Within derived from displacements and Berry phases for the dielectric response (r2SCAN+U), monoclinic Gd2MoO6 is found to have a lowest polar vibration of 79 cm⁻¹.
GdInO3 [P63cm] was studied in derived from displacements and Berry phases for the dielectric response (r2SCAN), where its lowest polar vibration equals 115 cm⁻¹.